Computed values

crystal  space group  functional  bulk elastic modulus [GPa]
B6 Hf3 Sn2 Ta1  P3m1, #156  r2SCAN  176
O4 V1 Zn2  Imma, #74  r2SCAN+U  182
Fe1 Se16 W7  P-6m2, #187  r2SCAN  35
Ag2 Ge1 Hg1 S2 Te2  C2, #5  r2SCAN+rVV10  42